First-principles data

We ran r²SCAN+U+rVV10 on MoOF<sub>3</sub> in Cm and found that its r2SCAN+U BTE 4ph share of heat-carrying phonon scattering at T = 300 K is 20.5 % and its MFP above which phonons contribute half of κ<sub>L</sub> at 300 K from the Boltzmann transport equation with r²SCAN+U is 10.5 nm.

We ran r²SCAN+U on Tl<sub>2</sub>Ti<sub>2</sub>GeMoO<sub>10</sub> in Pna2<sub>1</sub> (temperature: 300) and found that its r2SCAN+U BTE 4ph share of heat-carrying phonon scattering at T = 300 K is 19.3 % and its MFP above which phonons contribute half of κ<sub>L</sub> at 300 K from the Boltzmann transport equation with r²SCAN+U is 0.8 nm.

We ran r²SCAN+U on orthorhombic WO<sub>2</sub> and found that its r2SCAN+U BTE 4ph share of heat-carrying phonon scattering at T = 300 K is 1.4 %.

We ran r²SCAN+U on Mg<sub>3</sub>VO<sub>4</sub> in R-3m (temperature: 300) and found that its r2SCAN+U BTE 4ph share of heat-carrying phonon scattering at T = 300 K is 9.2 %, its MFP above which phonons contribute half of κ<sub>L</sub> at 300 K from the Boltzmann transport equation with r²SCAN+U is 24.7 nm and its Δκ<sub>lat</sub>/κ<sub>lat</sub> on full isotopic enrichment of every element (r2SCAN+U, 300 K) is 8.4 %.

We ran r²SCAN+U on Cs3NiO2(O2) in P-1 (temperature: 300) and found that its r2SCAN+U BTE 4ph share of heat-carrying phonon scattering at T = 300 K is 16.1 % and its MFP above which phonons contribute half of κ<sub>L</sub> at 300 K from the Boltzmann transport equation with r²SCAN+U is 6.9 nm.

When Ni3MnO4 in Pm-3m (temperature: 300, grain: 20) is calculated with r²SCAN+U, the r2SCAN+U BTE 4ph share of heat-carrying phonon scattering at T = 300 K is 8.1 % and the MFP above which phonons contribute half of κ<sub>L</sub> at 300 K from the Boltzmann transport equation with r²SCAN+U is 198.0 nm.

When Mg<sub>2</sub>FeF<sub>6</sub> in P4<sub>2</sub>/mnm (temperature: 300) is calculated with r²SCAN+U, the r2SCAN+U BTE 4ph share of heat-carrying phonon scattering at T = 300 K is 9.4 % and the MFP above which phonons contribute half of κ<sub>L</sub> at 300 K from the Boltzmann transport equation with r²SCAN+U is 20.9 nm.

When beta-NiB<sub>4</sub>O<sub>7</sub> (temperature: 300) is calculated with r²SCAN+U, the r2SCAN+U BTE 4ph share of heat-carrying phonon scattering at T = 300 K is 2.6 % and the MFP above which phonons contribute half of κ<sub>L</sub> at 300 K from the Boltzmann transport equation with r²SCAN+U is 175.2 nm.

When Sr<sub>3</sub>WO<sub>6</sub> in P4<sub>3</sub> (temperature: 300) is calculated with r²SCAN+U, the r2SCAN+U BTE 4ph share of heat-carrying phonon scattering at T = 300 K is 7.9 % and the MFP above which phonons contribute half of κ<sub>L</sub> at 300 K from the Boltzmann transport equation with r²SCAN+U is 28.9 nm.

We ran r²SCAN+U+rVV10 on Co<sub>7</sub>Si<sub>6</sub>O<sub>12</sub>Cl<sub>14</sub> in P-3 (temperature: 300) and found that its r2SCAN+U BTE 4ph share of heat-carrying phonon scattering at T = 300 K is 8.7 % and its MFP above which phonons contribute half of κ<sub>L</sub> at 300 K from the Boltzmann transport equation with r²SCAN+U is 28.2 nm.

When Gd<sub>7</sub>Mo<sub>7</sub>O<sub>30</sub> in R-3 (temperature: 300) is calculated with r²SCAN+U, the r2SCAN+U BTE 4ph share of heat-carrying phonon scattering at T = 300 K is 13.1 % and the MFP above which phonons contribute half of κ<sub>L</sub> at 300 K from the Boltzmann transport equation with r²SCAN+U is 11.8 nm.

We ran r²SCAN+U on Cu3Fe4AuO8 in R-3m (temperature: 300, grain: 50) and found that its r2SCAN+U BTE 4ph share of heat-carrying phonon scattering at T = 300 K is 18.5 %, its MFP above which phonons contribute half of κ<sub>L</sub> at 300 K from the Boltzmann transport equation with r²SCAN+U is 73.9 nm and its κ<sub>L</sub>/κ<sub>L</sub>,bulk for 50 nm grains at 300 K (r2SCAN+U) is 50 %.

When Sr<sub>7</sub>Mn<sub>4</sub>O<sub>15</sub> in P2<sub>1</sub>/c (temperature: 300) is calculated with r²SCAN+U, the r2SCAN+U BTE 4ph share of heat-carrying phonon scattering at T = 300 K is 12.0 % and the MFP above which phonons contribute half of κ<sub>L</sub> at 300 K from the Boltzmann transport equation with r²SCAN+U is 15.3 nm.

When MnAl2GeO6 in R3 (temperature: 300) is calculated with r²SCAN+U, the r2SCAN+U BTE 4ph share of heat-carrying phonon scattering at T = 300 K is 3.2 % and the MFP above which phonons contribute half of κ<sub>L</sub> at 300 K from the Boltzmann transport equation with r²SCAN+U is 75.2 nm.

When LiMnAlF<sub>6</sub> in P321 (temperature: 300) is calculated with r²SCAN+U, the r2SCAN+U BTE 4ph share of heat-carrying phonon scattering at T = 300 K is 9.1 % and the MFP above which phonons contribute half of κ<sub>L</sub> at 300 K from the Boltzmann transport equation with r²SCAN+U is 20.8 nm.

When CuBe<sub>2</sub>CrO<sub>4</sub> in P-3m1 (temperature: 300) is calculated with r²SCAN+U, the r2SCAN+U BTE 4ph share of heat-carrying phonon scattering at T = 300 K is 5.7 % and the MFP above which phonons contribute half of κ<sub>L</sub> at 300 K from the Boltzmann transport equation with r²SCAN+U is 61.2 nm.